Computed values

Calculations on YSi2NbO8 in I-4 with PBE yield a lattice parameter a of 4.770 Å, a cell length c of 10.77 Å, a volumetric mass density of 4.959 g cm⁻³, a mean nearest-neighbour distance of 1.754 Å, a distance from oxygen to the closest atom in its first coordination shell of 1.670 Å and a maximum distance from O to its first-shell neighbors of 1.682 Å.
With PBE+D3(BJ), we obtain for WMoS2Se2 in Pm (+1.5% axial strain in the [100] direction) an E_strain of 2.543 meV atom⁻¹ and a longitudinal stress in uniaxial tension (+) or compression (−) of 2.908 GPa.